Sn2Cd2S3Se in P4/mmm | MACE-MPA-0 (machine-learned potential) | isotropic shear modulus μ (Hill approximation) 20.74 GPa | E_Hill 55.03 GPa | elastic stiffness coefficient c11 94.39 GPa | elastic stiffness coefficient c12 29.32 GPa | elastic stiffness coefficient c13 33.83 GPa | elastic stiffness coefficient c33 92.60 GPa
CsGeBiBr6 in P312 | DFT-PBEsol | isotropic shear modulus μ (Hill approximation) 3.58 GPa | E_Hill 9.70 GPa | elastic stiffness coefficient c11 20.07 GPa | elastic stiffness coefficient c12 12.37 GPa | elastic stiffness coefficient c13 8.86 GPa